CsPtUO6 in Imma / r²SCAN / optical dielectric constant (real part, 633 nm): 6.0 / imaginary part of the relative permittivity at 633 nm: 0.55